Computed values

Within DFT-LDA, the perovskite phase of NdGaO3 (equilibrium Pnma lattice, pseudocubic a, b, c from shortest to longest, single domain under constant strain at 0 K) is found to have a lowest principal static k-value of 18.9, a middle eigenvalue of ε_static of 19.8 and a max. principal static k-value of 20.3.
Within r²SCAN+rVV10, SiH2 adsorbed on bare W(110) (coverage 0.88 per nm², intact) (remark: at best metastable, as a reacted form is lower in r2SCAN+rVV10) is found to have a total Bader charge summed over the adsorbate atoms, net of nuclear charge of -0.48 e and a Φ(with adsorbate) − Φ(without adsorbate) of -0.15 eV.